{"compound": "DyRh3B2", "space_group": "P6/mmm, hexagonal", "system": "(11-21) face, top layer Rh, then DyRh2B2", "method": "r²SCAN", "workfunction [eV]": 4.21}